Computed values

gas-phase protolysis Co(tmeda)Cl2 + HI → Co(tmeda)ClI + HCl, tmeda: tetramethylethylenediamine by PW6B95-D3(BJ)//ωB97X-D3(BJ) (remark: the same calculation in ωB97M-V missed its lab check on activation energies) => enthalpy of activation at 298 K relative to the separated reactants on the quartet path -6.4 kJ/mol